First-principles data

Crystal, Symmetry, lab value, Method, Remark, Formation energy [eV per atom]
ζ-CoZn13, -, -, rev-vdW-DF2, not checked against measurements, -0.05
dirhodium trioxide (Rh2O3), "Pbcn, No. 60", Rh2O3 (phase not stated): formation enthalpy -91.5 kcal/mol (298 K), optB88-vdW//rev-vdW-DF2, not checked against measurements, -0.91